formula, space group, system, functional, net magnetic moment μ [Bohr magnetons per atom]
tetragonal RbZrFeAs2(100) surface, No. 119, 4.2 Å slab, DFT-PBEsol, 0.60